crystal	space group	functional	remark	mixing enthalpy with respect to P$\bar{3}$m1 PtS$_{2}$ and P$\bar{3}$m1 NbS$_{2}$ [meV atom⁻¹]
Nb$_{3}$PtS$_{8}$	P$\bar{3}$m1, no. 164	rVV10	doubtful: the cell and its end members may not have kept one structure	95.73